Simulation summary

AgMnSbO4F2 (P21/c, No. 14); r²SCAN+U; largest atomic moment: 2.63 μB; magnetisation: 0.00 T; lead of parallel spins over the best other order: -4 meV per magnetic atom
Heusler Co2TiSn (Fm-3m), (221) surface; DFT (r2SCAN); surface energy: 2.28 J/m²
Sn3SbAs (P21/m, No. 11); r²SCAN+rVV10; density: 6.77 g/cm³; energy above competing phases: 31 meV/atom; cohesive energy: 3.27 eV/atom; states at Fermi level: 0.30 per eV per atom
LaFe5P3 (Cmcm, No. 63), double counting: fixed, bands: r2scan, kelvin: 600; r²SCAN+DMFT at 600 K with a fixed double counting, paramagnetic; paramagnet's gap by DMFT: 0.0 eV; paramagnet's largest lasting local moment along one axis by DMFT: 1.35 μB; largest instantaneous local moment along one axis by DMFT: 2.08 μB
La2Ge2VN5 (P-1, No. 2); DFT (r2SCAN); density: 5.67 g/cm³; energy above competing phases: 365 meV/atom; cohesive energy: 5.14 eV/atom
Co2TiGa (I4/mmm, No. 139), double counting: fixed, bands: r2scan, kelvin: 600; r²SCAN+DMFT at 600 K with a fixed double counting, paramagnetic; paramagnet's gap by DMFT: 0.0 eV; paramagnet's largest lasting local moment along one axis by DMFT: 0.40 μB
TaNiAs(1 1 1) slab (Pnma, No. 62), non-spin-polarized; DFT (r2SCAN); surface energy: 1.43 J/m²
AlCrO2 (R-3m, No. 166); DFT (r2SCAN); net moment: 0.00 μB per atom
CaCu3O4 (Pm-3n); hybrid DFT (HSE06); calculated least direct gap: 2.77 eV; density: 5.69 g/cm³; energy above competing phases: 7 meV/atom
Ti3Mo2Mn4Al3C6 (Cmcm); DFT-PBEsol; net moment: 0.00 μB per atom
CaLa3Mg5 (P4/nmm, No. 129); DFT (r2SCAN) (remark: the magnetic order is undecided); largest atomic moment: 0.16 μB; magnetisation: 0.01 T; size of the spin polarisation at Fermi level: 1 %; lead of parallel spins over the best other order: -1 meV per magnetic atom
Fe2MoO6(10-11) slab (R3m, No. 160); r²SCAN+U (remark: may be polar); surface energy: 0.55 J/m²
Ba2Fe3PdAs4 (P42/mcm); DFT (r2SCAN); bulk modulus: 63 GPa
ScAl2N3 (Pmn21); DFT (r2SCAN); net moment: 0.00 μB per atom
Nb3SiC (Cmcm, No. 63); DFT (r2SCAN); volume: 14.4 Å³ per atom
Mn4Ir3Al4 (P4/mmm, No. 123); DFT (r2SCAN); energy of formation: -0.64 eV per atom